Simulation summary

With TM, we obtain for a (100)-oriented slab of Au4Ag5In (about 7 Å thick (on the ordered crystal's own axes), with Cu for the outermost Ag) (remark: doubtful) a DOS within ~0.2 eV of E_F of 0.294 states/eV per atom.